Simulation summary

compound & system & theory & remark & result \\
\hline
α-cristobalite SiO2(101) with 4.9 single silanols per nm² & C atom (in a molecule with no bond to the surface; bonded to 2 H, N and C) of intact adsorbed BuNH2, coverage 0.61 per nm² & r²SCAN ΔSCF on r²SCAN+rVV10 geometries & not checked against measurements & core-level C 1s binding-energy shift (relative to C bonded to 2 H, N and C in gaseous BuNH2) 0.05 eV; initial-state part of the C 1s shift (relative to C bonded to 2 H, N and C in gaseous BuNH2) 0.81 eV; final-state (screening) part of the C 1s shift (relative to C bonded to 2 H, N and C in gaseous BuNH2) -0.76 eV \\
amorphous Al₂O₃ with 7.2 F atoms/nm² & C atom (bonded to H and 2 O) of intact adsorbed HCOOH, at a coverage of 0.90/nm² & HSE06 ΔSCF on r²SCAN+rVV10 geometries & not checked against measurements; one small patch, and a learned potential made the glass; the surface is metastable, as it has a lower form; less sure, as electrons probably drifted into a level that the hole pulls down & C 1s XPS peak shift on the binding-energy scale (zero at C bonded to H and 2 O in gas-phase HCOOH) 1.14 eV \\
uncovered (111) face of iridium & C atom (in CO; bonded to O, and to Ir of the surface; one of 2 alike) of reacted CoCp(CO)2 (split into C5H5Co (on Ir) and 2 × CO (on Ir)), at a coverage of 0.98/nm² & r²SCAN ΔSCF on r²SCAN+rVV10 geometries & not checked against measurements; other products may be lower & C 1s binding energy shift vs. C bound to O and Co in gaseous CpCo(CO)2 (adsorbate-free surface's work function added) -1.07 eV; initial-state part of the C 1s shift (relative to C bonded to O and Co in gaseous CoCp(CO)2, after adding the adsorbate-free surface's work function) 1.58 eV; final-state (screening) part of the C 1s shift (relative to C bonded to O and Co in gaseous CoCp(CO)2, after adding the adsorbate-free surface's work function) -2.65 eV \\
hydrogen-passivated Si(100)-2×1 surface with a single H on every dimer atom & C atom (in C5H13AlO; bonded to 3 H and Al; one of 2 alike) of reacted AlMe2(OiPr) (inserted into a surface Si-Si bond), at a coverage of 0.85/nm² & HSE06 ΔSCF on r²SCAN+rVV10 geometries & not checked against measurements; other products may be lower & ΔE_B(C 1s) relative to gaseous Me2AlOiPr (reference C bound to 3 H and Al) -1.75 eV \\
TiN(111), with a full layer of O in the places of the next N, and H on one O in three & C atom (in C6H19N2Si, which has no bond to the surface; bonded to 3 H and Si; C-Si 1.84 Å) of reacted SiMe2(NMe2)2 (turned into C6H19N2Si (with H from the slab, with no bond to the surface)), coverage 1.08 per nm² & PBEsol ΔSCF on r²SCAN+rVV10 geometries & not checked against measurements; an idealized termination; other products may be lower; the hole is probably overscreened in this small cell; a charge-transfer final state, so the main line may lie higher & C 1s CLS (reference: C bonded to 3 H and Si in gaseous BDMADMS, adsorbate-free surface WF added) -0.27 eV \\
Ru(0001), with a quarter layer of O in hcp hollows (2×2) & C atom (bonded to 3 H and N; C-N 1.42 Å; one of 2 alike) of intact adsorbed ZrCp(NMe2)3, coverage 0.99 per nm² & PBEsol ΔSCF on r²SCAN+rVV10 geometries & not checked against measurements & C 1s core-electron binding energy shift ΔCEBE relative to C with 3 H and N as bonded neighbours in ZrCp(NMe2)3 vapour, after adding the work function of the surface without the adsorbate -0.59 eV \\
hydroxylated monoclinic HfO2(-111), with 2.3 terminal OH and 2.3 bridging OH per nm² & C atom (in C6H17HfN2O; bonded to 3 H and N; one of 2 alike) of the adsorbed product of the step O-Hf(NEtMe)3* + H2O → O-Hf(NEtMe)2(OH)* + HNEtMe (earlier: Hf(NEtMe)4 binds at O-H and loses NEtMe as HNEtMe), coverage 0.76 per nm² & HSE06 ΔSCF on r²SCAN+rVV10 geometries & not checked against measurements; the product may have lower forms & C 1s core-electron binding energy (CEBE) relative to that of C with 3 H and one N as bonded neighbors in the free TEMAH molecule 0.03 eV \\
O(2×1)/Mo(110) with threefold-hollow adsorption at θ_O = 0.5 & C atom (bonded to 2 H and C, and to 2 Mo of the surface) of intact adsorbed C2H4, at a coverage of 0.89/nm² & RPBE ΔSCF on r²SCAN+rVV10 geometries & not checked against measurements; a bond of the surface opens & C 1s core-level shift relative to C bonded to 2 H and one C in gas-phase C₂H₄ after adding the work function of the adsorbate-free surface -2.10 eV \\